DFT-r2SCAN run on PbFeBO4 [No. 62] finished: magnetization M = 0.00 μ_B/atom
DFT-PBE run on CaFeGa4 [No. 51] finished: magnetization M = 0.12 μ_B/atom
DFT-PBEsol run on YFe3GaBi [No. 187], [1-100] axis strained by +3%, remaining dimensions unchanged finished: magnetization M = 0.00 μ_B/atom
DFT-PBE run on Na2InCrO4 [No. 12], (001) plane strained biaxially by -0.75% finished: magnetization M = 0.38 μ_B/atom